## (001)-oriented Zr4CuSe4S4 surface (No. 216), thickness t = 15.6 Å
r²SCAN results
work function φ: 4.6 eV

## LaPdCuSn2 intermetallic (No. 129), (100) facet, thickness t = 4.5 Å
HSE results
work function φ: 4.2 eV

## Nb4VGa3 intermetallic (No. 140), (101) facet, thickness t = 11.1 Å
HSE results
work function φ: 3.9 eV

## vanadium tantalum niobium carbide (VTa2NbC4) (No. 166), (11-20) facet, thickness t = 4.6 Å
GGA-PBEsol results
work function φ: 4.2 eV

## Pd4Ni intermetallic, slab model of the (001) surface, thickness ≈ 9 Å, indexed as {100} in the underlying cubic cell, Au substituted for the outermost Pd
GGA-PBEsol results
work function φ: 5.3 eV

## calcium rhodium germanide (CaRh2Ge2) (No. 139), (100) facet, thickness t = 6.2 Å
r2SCAN+rVV10 results
work function φ: 4.3 eV

## Ti3Ga2N (P4132), (001) surface, 5.1 Å film
r²SCAN results
work function φ: 3.7 eV

## (10-11)-oriented indium surface (No. 176), thickness t = 8.2 Å
HSE results
work function φ: 4.0 eV
observed: In (tetragonal, I4/mmm): work function 4.12 eV

## MnNiF6 (R-3), (11-20) surface, 7.4 Å film
GGA-PBEsol results
work function φ: 8.0 eV

## Ca4PtAu intermetallic, slab model of the (101) surface, thickness ≈ 12 Å, indexed as {111} in the underlying cubic cell, Y substituted for the outermost Ca
HSE results
work function φ: 2.8 eV

## Sr4Mg3Zn2 intermetallic, slab model of the (110) surface, thickness ≈ 8 Å, indices referred to the ordered cell
r²SCAN results
work function φ: 2.6 eV

## (101)-oriented cuprous oxide surface (No. 96), thickness t = 3.5 Å
r²SCAN results
work function φ: 4.9 eV
observed: Cu2O (Pn-3m): work function 5.3 eV

## YAuAgIn (F-43m), (110) surface, 9.7 Å film
r²SCAN results
work function φ: 3.8 eV

## CaAuZn3 (I4mm), (100) surface, 8.1 Å film
GGA-PBEsol results
work function φ: 3.7 eV

## WPt2Ni2 intermetallic (No. 12), (100) facet, thickness t = 9.0 Å
BEEF-vdW results
work function φ: 5.2 eV

## titanium tin sulfide (TiSn2S6), Nb dopant on a Ti site in a sheet, 1 out of 4
HSE results
work function φ: 6.1 eV